[transition-state theory on r²SCAN+rVV10] methylated amorphous SiO2 with 2.8 × 10¹⁴ Si-CH3/cm² and 1.4 × 10¹⁴ OH/cm² (SiOCH model), (1-ethyl-1,4-cyclohexadiene)(ethylbenzene)ruthenium adsorbed on a full inhibitor layer of acetic acid (bound by AcOH + OH* → C2H3O2* + H2O; 0.7 per nm²), 1.45 nm² supercell, gas pressure 10 Pa (remark: not checked against measurements; crowded by its periodic images; one patch of a glass that a learned potential made; the slab may have a lower form; with estimated vibrations): log10 of the equilibrium site occupancy (fraction of sites) by the intact molecule at 250 °C, neglecting reactions = -8.5